Relaxed structures from a DFT study of these cases:
- the reaction Al(OiPr)2* + F* + iPrOH(g) → Al(OiPr)3* + HF(g) at a top Al atom (originally bonded to 6 F) on α-AlF3(01-12) at its sixfold site
- the reaction Al(OiPr)3* → Al vacancy + Al(OiPr)3(g) at a top Al atom (originally bonded to 6 F) on α-AlF3(01-12) at its sixfold site
- the reaction Al* + 3 F* → Al vacancy + AlF3(g) at a top Al atom (originally bonded to 6 F) on α-AlF3(01-12) at its sixfold site
- the reaction Al* + 3 F* + 3 iPrOH(g) → Al vacancy + Al(OiPr)3(g) + 3 HF(g) at a top Al atom (originally bonded to 6 F) on α-AlF3(01-12) at its sixfold site
- the vacancy left by removing a top Al atom (originally bonded to 6 F) and 3 F on α-AlF3(01-12) at its sixfold site
- the etch reaction AlF3(s) + 3 iPrOH(g) → Al(OiPr)3(g) + 3 HF(g) of bulk AlF3 (R-3c)
- a top Al atom (originally bonded to 6 F) carrying 2 OiPr (the surface has 2 F fewer) on α-AlF3(01-12) at its sixfold site
- a top Al atom (originally bonded to 6 F) carrying 3 OiPr (the surface has 3 F fewer) on α-AlF3(01-12) at its sixfold site

They can include metastable forms and reference structures, such as a clean host or a free molecule. Learned potentials proposed many of the starting structures, and made any amorphous part.

A slab (Al48C9F141H21O3), relaxed in r2SCAN+rVV10 with the first 56 atoms held:
222
Lattice="13.872 0 0 0.5614 13.8607 0 0 0 30" pbc="T T F"
F 6.68 0.451 6
F 13.616 0.451 6.001
F 3.353 3.916 6
F 10.285 3.914 6.001
F 6.958 7.379 6.001
F 13.898 7.383 6
F 3.633 10.847 6
F 10.57 10.849 6
F 1.965 0.369 7.363
F 8.901 0.369 7.363
F 3.991 1.794 7.396
F 10.927 1.794 7.397
F 5.574 3.834 7.363
F 12.509 3.834 7.362
F 0.663 5.26 7.395
F 7.6 5.259 7.396
F 2.246 7.3 7.363
F 9.181 7.299 7.362
F 4.272 8.725 7.396
F 11.207 8.725 7.395
F 5.854 10.765 7.363
F 12.791 10.765 7.363
F 0.944 12.19 7.396
F 7.88 12.19 7.396
Al 0.153 0.141 7.579
Al 7.089 0.141 7.579
Al 3.762 3.606 7.579
Al 10.697 3.606 7.58
Al 0.434 7.072 7.579
Al 7.37 7.071 7.579
Al 4.042 10.536 7.579
Al 10.978 10.537 7.579
Al 3.605 0.18 7.966
Al 10.541 0.18 7.967
Al 0.277 3.646 7.966
Al 7.214 3.645 7.967
Al 3.886 7.111 7.966
Al 10.822 7.111 7.965
Al 0.559 10.576 7.966
Al 7.494 10.576 7.966
F 6.93 1.913 8.076
F 13.866 1.913 8.076
F 2.002 3.298 8.083
F 8.938 3.297 8.086
F 3.603 5.378 8.076
F 10.539 5.378 8.075
F 5.611 6.763 8.085
F 12.546 6.763 8.082
F 7.211 8.843 8.075
F 14.147 8.843 8.077
F 2.283 10.227 8.084
F 9.219 10.228 8.083
F 3.883 12.308 8.076
F 10.819 12.308 8.077
F 5.891 13.693 8.084
F 12.827 13.693 8.084
F 4.147 3.336 9.414
F 11.072 3.34 9.434
F 0.811 6.801 9.415
F 7.75 6.798 9.413
F 4.423 10.263 9.41
F 11.346 10.286 9.446
F 8.041 13.734 9.425
F 1.082 13.755 9.453
F 3.294 0.612 9.612
F 10.272 0.564 9.648
F 6.901 4.077 9.609
F 13.833 4.054 9.613
F 3.56 7.54 9.61
F 10.503 7.536 9.614
F 7.179 11.021 9.604
F 14.101 10.994 9.611
F 2.134 4.067 10.838
F 7.873 8.949 10.845
F 2.402 10.982 10.839
F 5.471 0.601 10.878
F 7.609 2.018 10.867
F 9.069 4.055 10.899
F 4.272 5.487 10.871
F 11.203 5.482 10.894
F 5.728 7.53 10.855
F 12.664 7.537 10.874
F 0.949 8.937 10.862
F 9.349 11.004 10.895
F 4.556 12.413 10.858
F 12.403 0.592 10.951
F 0.673 2.009 10.963
F 11.513 12.405 10.96
Al 7.231 0.278 11.139
Al 3.878 3.744 11.123
Al 0.545 7.21 11.125
Al 7.481 7.211 11.12
Al 4.15 10.676 11.117
Al 0.275 0.262 11.198
Al 10.826 3.73 11.158
Al 11.098 10.675 11.186
Al 3.752 0.281 11.337
Al 7.348 3.747 11.333
Al 0.423 3.757 11.338
Al 4.016 7.216 11.338
Al 10.95 7.214 11.348
Al 0.691 10.662 11.336
Al 7.625 10.681 11.319
Al 10.71 0.262 11.464
F 3.498 2.045 11.61
F 5.591 3.425 11.595
F 12.551 3.422 11.613
F 7.096 5.513 11.597
F 14.025 5.523 11.583
F 2.264 6.887 11.609
F 9.194 6.895 11.609
F 3.769 8.978 11.607
F 10.695 8.975 11.627
F 12.818 10.325 11.622
F 5.867 10.355 11.579
F 7.385 12.443 11.611
F 14.331 12.41 11.615
F 2.567 13.81 11.625
F 10.445 2.03 11.653
F 9.504 13.816 11.651
F 7.158 7.677 12.849
F 3.803 11.149 12.843
F 6.946 0.757 12.875
F 3.574 4.222 12.858
F 10.55 4.186 12.888
F 14.106 7.667 12.87
F 10.799 11.136 12.943
F 13.813 0.634 12.958
F 0.879 3.61 13.039
F 1.104 10.356 13.047
F 8.008 10.371 13.016
F 4.742 13.848 13.046
F 7.684 3.474 13.051
F 4.412 6.957 13.06
F 11.331 6.959 13.072
F 11.663 13.833 13.214
F 5.976 11.063 14.215
F 2.161 0.602 14.361
F 4.265 2.154 14.352
F 12.686 4.177 14.359
F 7.834 5.614 14.376
F 2.391 7.615 14.381
F 9.298 7.567 14.447
F 4.556 9.09 14.432
F 12.954 11.013 14.382
F 1.216 12.508 14.358
F 8.147 12.528 14.376
Al 7.358 0.415 14.518
F 11.256 2.121 14.49
Al 3.971 3.889 14.504
F 5.71 4.116 14.477
F 0.963 5.656 14.517
Al 7.555 7.346 14.495
Al 0.646 7.384 14.519
F 11.433 9.079 14.463
Al 4.255 10.828 14.478
Al 0.391 0.39 14.641
F 9.085 0.619 14.596
Al 10.954 3.859 14.553
Al 11.176 10.844 14.627
Al 7.697 10.789 14.806
Al 3.921 0.399 14.853
F 0.267 2.15 14.883
Al 0.557 3.902 14.866
Al 7.487 3.867 14.874
Al 4.142 7.342 14.894
Al 11.075 7.327 14.902
Al 0.831 10.805 14.858
F 9.269 3.564 14.958
F 9.458 10.458 15.033
F 5.717 0.093 15.07
F 7.167 2.073 15.111
F 2.365 3.569 15.121
F 3.824 5.545 15.094
F 10.775 5.534 15.097
F 5.937 7.01 15.097
F 12.888 7.05 15.094
F 7.385 8.991 15.07
F 2.639 10.497 15.072
F 4.166 12.457 15.136
Al 10.917 0.385 15.239
F 0.522 9.01 15.15
O 11.073 12.409 15.512
O 12.797 0.167 15.704
F 3.702 0.849 16.449
H 1.523 1.102 16.406
F 7.208 11.156 16.366
H 11.506 3.382 16.5
F 0.228 4.152 16.491
F 7.303 4.267 16.488
F 3.832 7.73 16.485
F 10.787 7.657 16.518
F 0.613 11.199 16.478
O 10.502 1.016 16.8
H 10.788 9.847 16.796
H 12.507 10.434 16.777
H 1.762 13.223 16.817
H 9 2.419 16.856
C 0.958 0.41 17.029
C 11.036 12.036 16.964
C 13.33 0.632 17.051
H 13.104 1.697 17.098
C 11.495 10.603 17.151
H 9.281 13.242 17.26
C 9.91 2.141 17.393
C 10.86 3.343 17.398
H 8.97 11.496 17.377
H 11.768 12.681 17.409
H 10.334 4.291 17.514
C 9.685 12.285 17.586
H 1.383 0.614 18.01
H 11.607 3.262 18.191
H 11.559 10.403 18.223
H 13.597 12.73 18.269
C 13.364 13.796 18.286
H 11.748 0.118 18.451
H 9.816 12.348 18.669
C 9.493 1.847 18.829
H 8.764 1.038 18.864
H 13.343 0.376 19.127
H 9.035 2.733 19.273
H 10.356 1.565 19.437

A slab (Al48C9F141H21O3), relaxed in r2SCAN+rVV10 with the first 56 atoms held:
222
Lattice="13.872 0 0 0.5614 13.8607 0 0 0 30" pbc="T T F"
F 6.68 0.451 6
F 13.616 0.451 6.001
F 3.353 3.916 6
F 10.285 3.914 6.001
F 6.958 7.379 6.001
F 13.898 7.383 6
F 3.633 10.847 6
F 10.57 10.849 6
F 1.965 0.369 7.363
F 8.901 0.369 7.363
F 3.991 1.794 7.396
F 10.927 1.794 7.397
F 5.574 3.834 7.363
F 12.509 3.834 7.362
F 0.663 5.26 7.395
F 7.6 5.259 7.396
F 2.246 7.3 7.363
F 9.181 7.299 7.362
F 4.272 8.725 7.396
F 11.207 8.725 7.395
F 5.854 10.765 7.363
F 12.791 10.765 7.363
F 0.944 12.19 7.396
F 7.88 12.19 7.396
Al 0.153 0.141 7.579
Al 7.089 0.141 7.579
Al 3.762 3.606 7.579
Al 10.697 3.606 7.58
Al 0.434 7.072 7.579
Al 7.37 7.071 7.579
Al 4.042 10.536 7.579
Al 10.978 10.537 7.579
Al 3.605 0.18 7.966
Al 10.541 0.18 7.967
Al 0.277 3.646 7.966
Al 7.214 3.645 7.967
Al 3.886 7.111 7.966
Al 10.822 7.111 7.965
Al 0.559 10.576 7.966
Al 7.494 10.576 7.966
F 6.93 1.913 8.076
F 13.866 1.913 8.076
F 2.002 3.298 8.083
F 8.938 3.297 8.086
F 3.603 5.378 8.076
F 10.539 5.378 8.075
F 5.611 6.763 8.085
F 12.546 6.763 8.082
F 7.211 8.843 8.075
F 14.147 8.843 8.077
F 2.283 10.227 8.084
F 9.219 10.228 8.083
F 3.883 12.308 8.076
F 10.819 12.308 8.077
F 5.891 13.693 8.084
F 12.827 13.693 8.084
F 4.147 3.336 9.413
F 11.07 3.344 9.439
F 0.811 6.802 9.415
F 7.75 6.798 9.413
F 4.421 10.262 9.41
F 11.346 10.285 9.445
F 8.039 13.733 9.426
F 1.085 13.754 9.45
F 3.295 0.612 9.613
F 10.272 0.565 9.647
F 6.905 4.076 9.61
F 13.835 4.056 9.613
F 3.559 7.539 9.61
F 10.503 7.533 9.614
F 7.177 11.021 9.603
F 14.098 10.995 9.61
F 2.136 4.068 10.842
F 7.871 8.948 10.846
F 2.399 10.981 10.839
F 5.471 0.599 10.881
F 12.406 0.594 10.943
F 7.61 2.016 10.868
F 9.071 4.055 10.912
F 4.272 5.487 10.872
F 11.204 5.483 10.905
F 5.727 7.529 10.857
F 12.663 7.537 10.873
F 0.946 8.939 10.863
F 9.346 11.004 10.89
F 4.553 12.412 10.859
F 0.677 2.01 10.959
F 11.514 12.405 10.953
Al 7.232 0.276 11.143
Al 3.879 3.742 11.123
Al 0.544 7.211 11.125
Al 7.481 7.209 11.12
Al 4.148 10.676 11.117
Al 0.276 0.264 11.194
Al 10.828 3.729 11.169
Al 11.095 10.677 11.183
Al 3.753 0.28 11.338
Al 7.348 3.744 11.335
Al 0.424 3.757 11.338
Al 4.015 7.215 11.339
Al 10.95 7.217 11.35
Al 0.687 10.664 11.335
Al 7.623 10.68 11.318
Al 10.713 0.261 11.461
F 3.497 2.044 11.61
F 5.591 3.423 11.591
F 12.555 3.42 11.614
F 7.095 5.51 11.597
F 14.026 5.522 11.585
F 2.263 6.888 11.609
F 9.194 6.896 11.61
F 3.768 8.977 11.607
F 10.693 8.978 11.624
F 12.814 10.328 11.623
F 5.864 10.354 11.577
F 7.384 12.442 11.612
F 14.329 12.413 11.615
F 2.566 13.81 11.625
F 9.506 13.813 11.648
F 10.446 2.028 11.654
F 7.158 7.67 12.849
F 3.796 11.145 12.842
F 6.946 0.751 12.879
F 3.583 4.22 12.86
F 10.565 4.178 12.902
F 14.106 7.667 12.869
F 10.791 11.141 12.94
F 13.816 0.642 12.955
F 0.877 3.606 13.041
F 1.091 10.36 13.048
F 8.008 10.372 13.015
F 4.737 13.844 13.047
F 7.672 3.465 13.053
F 4.409 6.96 13.062
F 11.333 6.978 13.075
F 11.684 13.83 13.202
F 5.969 11.063 14.197
F 4.269 2.149 14.35
F 2.16 0.605 14.367
F 12.693 4.193 14.381
F 7.847 5.603 14.372
F 2.39 7.619 14.39
F 4.555 9.089 14.443
F 12.94 11.034 14.394
F 1.214 12.509 14.358
F 8.144 12.524 14.397
Al 7.371 0.414 14.523
F 9.1 0.616 14.532
F 11.303 2.121 14.465
Al 3.978 3.884 14.505
F 5.717 4.107 14.5
F 0.969 5.657 14.513
Al 7.557 7.334 14.493
Al 0.645 7.384 14.519
F 9.297 7.573 14.452
F 11.428 9.097 14.484
Al 4.251 10.826 14.477
Al 0.391 0.394 14.635
Al 10.961 3.851 14.578
Al 11.161 10.867 14.627
Al 7.683 10.782 14.802
Al 3.926 0.396 14.854
F 0.26 2.153 14.895
F 9.27 3.507 14.941
Al 0.566 3.905 14.866
Al 7.499 3.851 14.878
Al 4.144 7.338 14.898
Al 11.073 7.336 14.904
Al 0.822 10.806 14.855
F 9.447 10.465 15.039
F 5.719 0.093 15.065
F 7.177 2.062 15.134
F 2.371 3.561 15.114
F 3.823 5.54 15.092
F 10.758 5.539 15.08
F 5.939 6.997 15.094
F 12.887 7.048 15.093
F 0.511 9.013 15.142
F 7.379 8.983 15.06
F 2.632 10.497 15.069
F 4.165 12.454 15.139
Al 10.912 0.42 15.229
O 11.04 12.442 15.502
O 12.798 0.161 15.702
H 1.499 1.136 16.422
F 7.165 11.126 16.361
F 3.703 0.844 16.451
F 0.262 4.155 16.497
F 7.338 4.279 16.487
F 3.839 7.718 16.491
F 10.794 7.657 16.524
F 0.607 11.188 16.479
H 11.848 3.378 16.575
O 10.396 1.136 16.716
H 10.72 9.895 16.844
H 12.433 10.49 16.8
H 1.808 13.232 16.77
H 10.157 4.046 16.874
C 0.967 0.4 17.023
C 10.96 12.091 16.955
C 13.331 0.565 17.061
H 13.08 1.62 17.176
C 11.422 10.663 17.18
C 10.991 3.463 17.265
H 8.861 11.621 17.303
H 9.254 13.361 17.253
H 11.681 12.744 17.402
C 9.604 12.372 17.549
C 10.52 2.083 17.739
H 8.416 2.566 17.813
H 1.392 0.578 18.009
H 11.401 4.051 18.088
H 13.615 12.567 18.125
H 11.499 10.493 18.256
C 13.406 13.629 18.254
H 11.274 1.741 18.462
C 9.201 2.217 18.486
H 12.365 13.797 18.502
H 9.712 12.392 18.638
H 8.907 1.257 18.911
H 13.425 0.121 19.109
H 9.29 2.939 19.301

A slab (Al48C9F141H21O3), relaxed in r2SCAN+rVV10 with the first 56 atoms held:
222
Lattice="13.872 0 0 0.5614 13.8607 0 0 0 30" pbc="T T F"
F 6.68 0.451 6
F 13.616 0.451 6.001
F 3.353 3.916 6
F 10.285 3.914 6.001
F 6.958 7.379 6.001
F 13.898 7.383 6
F 3.633 10.847 6
F 10.57 10.849 6
F 1.965 0.369 7.363
F 8.901 0.369 7.363
F 3.991 1.794 7.396
F 10.927 1.794 7.397
F 5.574 3.834 7.363
F 12.509 3.834 7.362
F 0.663 5.26 7.395
F 7.6 5.259 7.396
F 2.246 7.3 7.363
F 9.181 7.299 7.362
F 4.272 8.725 7.396
F 11.207 8.725 7.395
F 5.854 10.765 7.363
F 12.791 10.765 7.363
F 0.944 12.19 7.396
F 7.88 12.19 7.396
Al 0.153 0.141 7.579
Al 7.089 0.141 7.579
Al 3.762 3.606 7.579
Al 10.697 3.606 7.58
Al 0.434 7.072 7.579
Al 7.37 7.071 7.579
Al 4.042 10.536 7.579
Al 10.978 10.537 7.579
Al 3.605 0.18 7.966
Al 10.541 0.18 7.967
Al 0.277 3.646 7.966
Al 7.214 3.645 7.967
Al 3.886 7.111 7.966
Al 10.822 7.111 7.965
Al 0.559 10.576 7.966
Al 7.494 10.576 7.966
F 6.93 1.913 8.076
F 13.866 1.913 8.076
F 2.002 3.298 8.083
F 8.938 3.297 8.086
F 3.603 5.378 8.076
F 10.539 5.378 8.075
F 5.611 6.763 8.085
F 12.546 6.763 8.082
F 7.211 8.843 8.075
F 14.147 8.843 8.077
F 2.283 10.227 8.084
F 9.219 10.228 8.083
F 3.883 12.308 8.076
F 10.819 12.308 8.077
F 5.891 13.693 8.084
F 12.827 13.693 8.084
F 4.149 3.335 9.414
F 11.071 3.339 9.432
F 0.817 6.797 9.405
F 7.75 6.797 9.414
F 4.426 10.268 9.411
F 1.082 13.749 9.448
F 8.03 13.735 9.433
F 11.345 10.289 9.452
F 3.301 0.601 9.621
F 6.896 4.074 9.609
F 13.821 4.065 9.603
F 3.568 7.539 9.612
F 10.501 7.535 9.615
F 7.188 11.017 9.607
F 14.094 11.008 9.604
F 10.273 0.561 9.65
F 2.134 4.068 10.823
F 0.95 8.945 10.834
F 7.88 8.946 10.849
F 2.407 10.989 10.832
F 5.462 0.594 10.916
F 0.664 2.007 10.928
F 7.602 2.011 10.872
F 9.065 4.05 10.884
F 4.272 5.485 10.879
F 11.202 5.482 10.9
F 5.733 7.527 10.865
F 12.662 7.533 10.855
F 9.354 11.004 10.905
F 4.558 12.418 10.884
F 12.402 0.597 10.952
F 11.515 12.406 10.97
Al 3.877 3.743 11.124
Al 0.547 7.213 11.107
Al 7.487 7.207 11.123
Al 4.155 10.677 11.12
Al 0.272 0.265 11.189
Al 7.227 0.272 11.153
Al 10.82 3.73 11.154
Al 11.1 10.677 11.197
Al 7.347 3.741 11.331
Al 0.418 3.755 11.312
Al 4.02 7.215 11.344
Al 0.692 10.669 11.317
Al 7.632 10.675 11.327
Al 3.744 0.283 11.366
Al 10.954 7.216 11.351
Al 10.71 0.262 11.471
F 3.49 2.048 11.614
F 5.591 3.423 11.596
F 12.544 3.424 11.603
F 7.101 5.507 11.599
F 14.029 5.521 11.57
F 2.265 6.893 11.604
F 9.2 6.892 11.613
F 3.771 8.978 11.609
F 10.701 8.977 11.634
F 5.873 10.349 11.579
F 12.821 10.328 11.621
F 7.387 12.436 11.62
F 14.328 12.418 11.611
F 2.555 13.817 11.635
F 10.442 2.03 11.655
F 9.504 13.815 11.655
F 14.104 7.689 12.827
F 3.818 11.147 12.843
F 6.93 0.742 12.89
F 3.572 4.204 12.866
F 10.519 4.183 12.884
F 7.176 7.674 12.853
F 13.828 0.646 12.962
F 7.705 3.452 13.044
F 0.883 3.551 12.993
F 1.107 10.384 13.021
F 8.026 10.373 13.026
F 10.803 11.142 12.964
F 4.093 0.021 13.107
F 4.413 6.949 13.065
F 11.337 6.971 13.079
F 11.699 13.841 13.215
F 5.989 11.054 14.207
F 12.671 4.176 14.292
F 0.985 5.644 14.29
F 7.857 5.597 14.336
F 5.712 4.077 14.428
F 2.407 7.591 14.416
F 4.581 9.075 14.43
F 12.946 11.04 14.395
F 1.155 12.517 14.44
F 8.131 12.523 14.421
Al 7.361 0.413 14.534
F 9.095 0.588 14.478
F 4.218 2.139 14.467
F 11.282 2.133 14.505
Al 3.968 3.884 14.516
Al 10.947 3.862 14.541
Al 7.579 7.328 14.495
Al 0.658 7.351 14.463
F 9.321 7.552 14.485
F 11.444 9.097 14.508
Al 4.271 10.811 14.476
F 2.096 0.576 14.602
Al 0.331 0.422 14.656
Al 11.18 10.873 14.657
Al 0.555 3.94 14.784
Al 0.835 10.764 14.822
Al 7.699 10.776 14.821
F 0.254 2.191 14.883
Al 7.492 3.857 14.858
Al 4.166 7.333 14.908
Al 11.108 7.329 14.922
Al 3.898 0.376 14.962
F 9.273 3.542 14.991
F 0.493 8.975 15.031
F 2.645 10.474 15.015
F 5.709 0.109 15.097
F 7.197 2.066 15.133
F 2.342 3.605 15.101
F 3.856 5.534 15.116
F 10.789 5.522 15.114
F 5.963 6.989 15.093
F 12.915 6.999 15.068
F 7.407 8.976 15.065
F 9.469 10.48 15.067
F 4.183 12.423 15.168
Al 10.874 0.427 15.252
O 11.084 12.447 15.57
O 12.807 0.24 15.774
F 7.26 4.32 16.448
F 0.226 4.419 16.36
F 7.189 11.112 16.382
F 3.881 7.734 16.498
F 10.851 7.659 16.541
F 0.649 10.935 16.468
F 3.68 0.765 16.572
O 10.213 1.126 16.685
H 11.843 3.17 16.86
H 10.804 9.952 16.887
H 12.514 10.55 16.87
H 1.289 1.296 17.039
H 10.236 3.996 17.023
C 11.011 12.13 17.037
C 13.142 0.478 17.247
H 13.898 2.546 17.173
C 11.503 10.712 17.253
H 9.217 13.292 17.274
H 8.945 11.535 17.36
C 0.316 1.551 17.478
C 10.95 3.311 17.484
H 11.697 12.83 17.5
H 12.196 0.806 17.65
C 9.629 12.341 17.604
H 8.24 2.684 17.664
H 1.305 12.811 17.685
C 10.278 1.971 17.803
H 13.531 12.233 17.833
C 14.164 13.096 17.971
H 11.564 10.511 18.324
C 8.89 2.19 18.385
H 11.305 3.813 18.387
H 10.876 1.484 18.593
H 0.493 1.578 18.555
H 8.444 1.24 18.681
H 9.715 12.392 18.693
H 14.18 13.348 19.034
H 8.949 2.826 19.271
